Computed values

At the optB88-vdW//rev-vdW-DF2 level, WBr5 adsorbed on W(110) (remark: the same calculation in rev-vdW-DF2 missed its lab check; some starts fell apart, so it may be short-lived) shows an adsorption energy E_ads (negative = bound) of -5.93 eV and a formation energy relative to W(s), HBr(g) and H2(g) of -7.24 eV. At the PBE0-D3(BJ) on r²SCAN+rVV10 geometries level, the reaction Hf-O + NH3 → Hf-NH2 + H-O of one molecule with one Hf-O bond in amorphous phase of HfSiO4 (at one 1.93 Å bond picked for a low transition state, with the attacked Hf bonded to 6 O, and the leaving O to 2 Hf at an angle of 144° to the bond) (remark: a learned potential made the glass; the attacked bond doesn't fully break) shows a computed Eg (Γ point, TS) of 6.62 eV and a computed cell bandgap at the Γ point after the reaction of 6.63 eV. At the ωB97M-V//ωB97X-D3(BJ) level, the gas-phase dissociation Nb(NtBu)⁺ → Nb + NtBu⁺ (rearranged) (remark: not checked against measurements; unsure, as CCSD(T) disagrees) shows a ΔE of dissociation at 0 K of 4.78 eV. According to r²SCAN+rVV10, the P21/c monoclinic phase of Hf0.5Zr0.5O2 with Sc dopants at 6.25% of cation sites and charge-neutralizing O vacancies at 1.56% of sites (stress-free, one quasi-random Hf15Zr15Sc2O63 cell) has a mass per unit volume of 7.703 g cm⁻³ and an effective polar phonon frequency of 349 1/cm. According to DFT-PBEsol, a native Si interstitial (Si_i) in HfSi (hafnium monosilicide) (No. 62) (remark: not checked against measurements) has an effective E_f of the defect in stoichiometric material at 300 °C of 4.53 eV. At the binary-encounter-Bethe (BEB) theory on Hartree-Fock orbitals with an ωB97M-V threshold level, gaseous Se(OH) (name: hydroxoselenium) (remark: not checked against measurements) shows a total electron-impact ionization cross section at 70 eV of 5.68 Å², a total electron-impact ionization cross section at 100 eV of 5.47 Å², a total electron-impact ionization cross section at 200 eV of 4.30 Å², a total electron-impact ionization cross section at 500 eV of 2.52 Å² and a total electron-impact ionization cross section at 1000 eV of 1.52 Å². At the LAK on r²SCAN geometries level, a Zn atom (bonded to 4 O; 3.13 Å from the defect) at an O vacancy holding one H (charge +1; as H on metal; the missing O was bonded to 4 In; nearest metals In at 2.1 Å, In at 2.2 Å, In at 2.8 Å, Zn at 3.2 Å and In at 3.2 Å) in amorphous In-Zn-O with In:Zn = 1:1 (remark: such values missed their lab check; a learned potential made the glass; includes a lasting rearrangement of the glass) shows a C_Q(⁶⁷Zn) of 20.6 MHz. According to rev-vdW-DF2, the elementary step Al(CH3)I2* + * → Al(CH3)I* + I* on θ-CuAl2(001) with Al termination (remark: this method puts whole depositions too far uphill) has a reaction energy with each species adsorbed separately of 0.05 eV. At the RPBE at r²SCAN's lattice level, a pair made of an As atom occupying a N lattice site and a H interstitial (As_N–H_i) in wurtzite gallium nitride (No. 186) (charge -1, Cs symmetry) shows a shortest H–Ga bond length at the defect of 1.627 Å. At the DFT-r2SCAN level, CaAl4 (No. 139) (remark: not checked against measurements) shows a ballistic conductance per unit area across the (001) plane of 0.257 ×10¹⁵ S/m², a ballistic conductance per unit area across the (100) plane of 0.446 ×10¹⁵ S/m², a ballistic conductance per unit area across the (110) plane of 0.449 ×10¹⁵ S/m², a ballistic conductance per unit area across the (101) plane of 0.425 ×10¹⁵ S/m², a ballistic conductance per unit area across the (111) plane of 0.438 ×10¹⁵ S/m² and a mean ballistic G/A, averaged over all planes of 0.390 ×10¹⁵ S/m². At the r²SCAN+rVV10 level, Si(100)-(2×1) with one OH and one H on each dimer, all OH on the same side of the dimer row, after replacing 1.7 OH per nm² by F (1.18 nm² cell) shows an avg. Bader partial charge, added F on 1 Si of -0.88 e and an average F–Si distance for added F with 1 bonded Si neighbours of 1.616 Å. At the LAK on r²SCAN geometries level, an In atom (bonded to 5 O; 3.46 Å from the defect) at an O vacancy holding two H (charge 0; as two H on metals; the missing O was bonded to 3 In and 1 Zn; nearest metals In at 2.0 Å, In at 2.5 Å, Zn at 2.5 Å, In at 2.7 Å and In at 2.8 Å) in amorphous In-Ga-Zn oxide (In:Ga:Zn = 5:1:3) (remark: such values missed their lab check, which had only other elements; a learned potential made the glass; includes a lasting rearrangement of the glass) shows a ¹¹⁵In NMR quadrupolar coupling parameter C_Q of -175 MHz.